Formula & Symmetry & System & Functional & Remark & Result \\
\hline
CaNi2As2 & #129 & biaxial ε∥ = -1.5%, (001) plane & DFT-PBEsol & doubtful: the k-mesh, or the interpolation on it, may be too coarse & density of electronic states g(E) within roughly 0.2 eV on either side of the Fermi level 0.579 states/eV per atom \\
Zr3ReAl3Si2 & #189 & uniaxial [0001] strain of +1% & DFT-PBEsol & - & density of electronic states g(E) within roughly 0.2 eV on either side of the Fermi level 0.553 states/eV per atom; energy relative to the unstrained structure 0.901 meV atom⁻¹; uniaxial stress (+ tensile, − compressive) 1.796 GPa \\
D019 WCo3 & #194 & biaxial ε∥ = -1.2%, (0001) plane & DFT-PBEsol & - & density of electronic states g(E) within roughly 0.2 eV on either side of the Fermi level 0.786 states/eV per atom; spin polarization P close to the Fermi level -0.58 %; largest local spin magnetic moment μ_spin 0.295 μB; average in-plane normal stress (+ tensile, − compressive) -8.245 GPa \\
CaPd4In2Sn & R-3m & - & DFT-PBEsol & - & density of electronic states g(E) within roughly 0.2 eV on either side of the Fermi level 0.338 states/eV per atom \\
NbRh2Cu3Al2 & #156 & - & DFT (LDA) & - & density of electronic states g(E) within roughly 0.2 eV on either side of the Fermi level 0.491 states/eV per atom \\
Fe8Ag & I4/mmm & - & DFT-PBEsol & - & density of electronic states g(E) within roughly 0.2 eV on either side of the Fermi level 1.014 states/eV per atom; spin polarization P close to the Fermi level -16.45 %; largest local spin magnetic moment μ_spin 2.433 μB \\
Pt4Ag3Sn & #139 & biaxial ε∥ = -1.2%, (110) plane & SG4 & doubtful: the k-mesh, or the interpolation on it, may be too coarse & density of electronic states g(E) within roughly 0.2 eV on either side of the Fermi level 0.340 states/eV per atom \\
LuCuO3 & #221 & lattice fixed to that of LaCuO3 & LDA (VWN) & - & density of electronic states g(E) within roughly 0.2 eV on either side of the Fermi level 0.221 states/eV per atom \\
Cu2CrGeSe4 & I-42m & - & MS-B86bl & - & density of electronic states g(E) within roughly 0.2 eV on either side of the Fermi level 0.335 states/eV per atom; spin polarization P close to the Fermi level 94.42 %; largest local spin magnetic moment μ_spin 3.675 μB \\
LaZnAl2Ge & #107 & - & r²SCAN+D3(BJ) & - & density of electronic states g(E) within roughly 0.2 eV on either side of the Fermi level 0.490 states/eV per atom \\
Dy2FeRu3Si4 & #21 & - & DFT-PBEsol & - & density of electronic states g(E) within roughly 0.2 eV on either side of the Fermi level 1.650 states/eV per atom; spin polarization P close to the Fermi level -66.31 %; largest local spin magnetic moment μ_spin 4.683 μB \\
β-Zr & Im-3m & - & PBEsol+SOC & - & density of electronic states g(E) within roughly 0.2 eV on either side of the Fermi level 1.679 states/eV per atom; mean Fermi velocity ⟨vF⟩ 4.222 10⁵ m/s \\
NbMn2Te6 & #12 & - & DFT (LDA) & - & density of electronic states g(E) within roughly 0.2 eV on either side of the Fermi level 0.525 states/eV per atom; spin polarization P close to the Fermi level -43.90 %; largest local spin magnetic moment μ_spin 2.334 μB \\
Cs2NaNbOF5 & #107 & uniaxial [110] strain of -0.5% & DFT (LDA) & - & density of electronic states g(E) within roughly 0.2 eV on either side of the Fermi level 0.542 states/eV per atom \\
In3NiAl3Ge2 & #189 & - & DFT-PBEsol & - & density of electronic states g(E) within roughly 0.2 eV on either side of the Fermi level 0.334 states/eV per atom; Hill-averaged shear modulus GH 28.22 GPa; polycrystalline Young's modulus (Hill) 75.41 GPa; C11 108.8 GPa; C12 70.30 GPa; C13 51.20 GPa \\
PdZnIn4 & #123 & - & LDA+SOC & - & density of electronic states g(E) within roughly 0.2 eV on either side of the Fermi level 0.357 states/eV per atom \\